DFT results

compound  space group  functional  remark  ΔH_mix relative to Pd3Cd4 (Immm) and Ni3Cd4 (Immm) [meV/atom]
tetragonal Cd4PdNi2  I4/mmm  r2SCAN  doubtful: the cell and its end members may not have kept one structure  4.804